When C on O's site next to Ca on Zr's site in monoclinic ZrO2 [P21/c] (charge -1, spin 1/2, on the O site with 3 Zr at a mean 2.09 Å, about C1 symmetry, nucleus: Ca with 6 O at 2.21 to 2.42 Å, part of the defect, 2.99 Å from the atom with the most spin) is calculated with HSE06 (remark: the isotropic part lacks core polarization), the principal ⁴³Ca hyperfine coupling smallest in magnitude is 0.50 MHz, the intermediate-magnitude principal value of the ⁴³Ca hyperfine tensor is 0.69 MHz and the principal ⁴³Ca hyperfine coupling largest in magnitude is 0.75 MHz.